We ran r2SCAN+rVV10 on trigonal Cl₆MgPuTl (space group No. 163) and found that its magnetisation is 0.22 T.
We ran r²SCAN on orthorhombic Co₅Pt (space group No. 65) and found that its magnetisation is 1.64 T and its spin polarisation at Fermi level is -63 %.
When tetragonal AgS₂Yb (space group No. 141) is calculated with r²SCAN, the magnetisation is 0.093 T and the spin polarisation at Fermi level is -84 %.
We ran r²SCAN on rhombohedral Am₆HfO₁₂ (space group No. 148) and found that its magnetisation is 1.43 T and its spin polarisation at Fermi level is 100 %.
We ran r2SCAN+U on trigonal F₆GaMnTl (space group No. 149) and found that its magnetisation is 0.39 T.
When trigonal BaF₆SrV (space group No. 163) is calculated with r2SCAN+U, the magnetisation is 0.21 T.
When monoclinic FeO₆OsPa (space group No. 15) is calculated with r2SCAN+U, the magnetisation is 0.10 T.
We ran r²SCAN on tetragonal Ag₃CuHf₂ (space group No. 99) and found that its magnetisation is 0.076 T and its spin polarisation at Fermi level is -5 %.
We ran r²SCAN on CaRh2Cu4 (space group I4/mmm) and found that its magnetisation is 0.13 T and its spin polarisation at Fermi level is -4 %.
We ran r²SCAN on hexagonal GaNi₆Pt (space group No. 187) and found that its magnetisation is 0.47 T and its spin polarisation at Fermi level is -64 %.
We ran r²SCAN on tetragonal Fe₂GeMn₄Si (space group No. 115) and found that its magnetisation is 0.32 T and its spin polarisation at Fermi level is 19 %.
When orthorhombic CsNpPdSe₃ (space group No. 63) is calculated with r2SCAN+rVV10, the magnetisation is 0.16 T and the spin polarisation at Fermi level is 37 %.
We ran r²SCAN on NaRhTeO6 (space group P-31c) and found that its magnetisation is 0.20 T and its spin polarisation at Fermi level is -100 %.
When monoclinic AmSe₃Tl₃ (space group No. 11) is calculated with r2SCAN+rVV10, the magnetisation is 0.31 T and the spin polarisation at Fermi level is 100 %.
When tetragonal Co₂Si₃ (space group No. 116) is calculated with r²SCAN, the magnetisation is 0.19 T and the spin polarisation at Fermi level is -19 %.
When Y6RhBi2 (space group P-62m) is calculated with r2SCAN+rVV10, the magnetisation is 0.16 T and the spin polarisation at Fermi level is 13 %.
We ran r²SCAN on monoclinic Cr₂Se₆Tl₃V (space group No. 12) and found that its magnetisation is 0.33 T and its spin polarisation at Fermi level is 84 %.
When rhombohedral Ag₆F₁₂Pd (space group No. 148) is calculated with r²SCAN, the magnetisation is 0.084 T and the spin polarisation at Fermi level is -100 %.
When orthorhombic CrLiRb₂S₄ (space group No. 70) is calculated with r2SCAN+rVV10, the magnetisation is 0.055 T and the spin polarisation at Fermi level is 100 %.
We ran r²SCAN on cubic Cu₃O₁₂Ti₄ (space group No. 204) and found that its magnetisation is 0.059 T and its spin polarisation at Fermi level is 94 %.
We ran r²SCAN on La3PdGe2 (space group Pnma) and found that its magnetisation is 0.068 T and its spin polarisation at Fermi level is 73 %.
We ran r2SCAN+U+rVV10 on monoclinic CoCrI₆ (space group No. 15) and found that its magnetisation is 0.22 T and its spin polarisation at Fermi level is 95 %.
We ran r²SCAN on TiFePt14 (space group P4/mmm) and found that its magnetisation is 0.27 T and its spin polarisation at Fermi level is -2 %.
We ran r²SCAN on TiNb2In2 (space group R-3m) and found that its magnetisation is 0.064 T and its spin polarisation at Fermi level is 18 %.
When Nb2Se3 (space group P3m1) is calculated with r2SCAN+rVV10, the magnetisation is 0.018 T and the spin polarisation at Fermi level is 28 %.
When orthorhombic Ga₂La₃Sc (space group No. 72) is calculated with r²SCAN, the magnetisation is 0.14 T and the spin polarisation at Fermi level is 70 %.
When orthorhombic BaKMnO₄ (space group No. 62) is calculated with r2SCAN+U, the magnetisation is 0.20 T.
When orthorhombic Eu₃FeO₆ (space group No. 36) is calculated with r2SCAN+U, the magnetisation is 1.07 T.
When rhombohedral Cs₅PtSb₂ (space group No. 166) is calculated with r2SCAN+rVV10, the magnetisation is 0.033 T and the spin polarisation at Fermi level is -88 %.
We ran r²SCAN on tetragonal AlFe₂ (space group No. 141) and found that its magnetisation is 1.55 T and its spin polarisation at Fermi level is -26 %.
We ran r²SCAN on tetragonal Al₂Mn₂Rh₂TaTi (space group No. 115) and found that its magnetisation is 0.11 T and its spin polarisation at Fermi level is -97 %.
When trigonal Ag₂AlLa₃ (space group No. 164) is calculated with r²SCAN, the magnetisation is 0.020 T and the spin polarisation at Fermi level is 11 %.